Compound & Space group & System & Theory & Remark & Result \\
\hline
4H-silicon carbide & - & interstitial Ru atom ($\mathrm{Ru_{i}}$), most stable configuration of each charge state & DFT (r2SCAN) & not checked against measurements & min eig(P$_{ij}$), elastic dipole tensor, q = +1, E$_F$ − E$_{VBM}$ = 0 (positive for expansion) 11.2 eV; middle of the three eigenvalues of the elastic dipole P, charge state q = +1, Fermi level pinned at the VBM, P > 0 for expansion 20.4 eV; maximum eigenvalue of the elastic dipole tensor P$_{ij}$ for q = +1 and E$_F$ = E$_{VBM}$ (positive = expansive) 25.8 eV \\
wurtzite GaN & P63mc & interstitial Ru, in its lowest form at each charge & DFT (r2SCAN) & the spin is unsure; not checked against measurements & lowest principal elastic dipole moment at charge 0 (positive sign: defect expands the lattice) 23.2 eV; intermediate eigenvalue of the elastic dipole tensor in charge state 0 (positive for lattice expansion) 23.8 eV; maximum eigenvalue of the elastic dipole tensor P$_{ij}$ for q = 0 (positive = expansive) 32.1 eV \\
m-hafnium dioxide & - & Pd on the Hf site ($\mathrm{Pd_{Hf}}$), most stable configuration of each charge state & DFT (r2SCAN) & the supercell may bias an open shell's anisotropy; not checked against measurements & min eig(P$_{ij}$), elastic dipole tensor, q = -1, E$_F$ − E$_{VBM}$ = 0 (positive for expansion) -1.0 eV; middle of the three eigenvalues of the elastic dipole P, charge state q = -1, Fermi level pinned at the VBM, P > 0 for expansion 4.6 eV; maximum eigenvalue of the elastic dipole tensor P$_{ij}$ for q = -1 and E$_F$ = E$_{VBM}$ (positive = expansive) 8.4 eV \\
diamond cubic silicon & Fd-3m, #227 & interstitial Pt atom ($\mathrm{Pt_{i}}$), most stable configuration on the diffusion path & DFT (PBEsol) & the same calculation in r2SCAN missed its lab check & lowest principal elastic dipole moment at charge 0 (positive sign: defect expands the lattice) 6.6 eV; intermediate eigenvalue of the elastic dipole tensor in charge state 0 (positive for lattice expansion) 7.8 eV; maximum eigenvalue of the elastic dipole tensor P$_{ij}$ for q = 0 (positive = expansive) 7.8 eV \\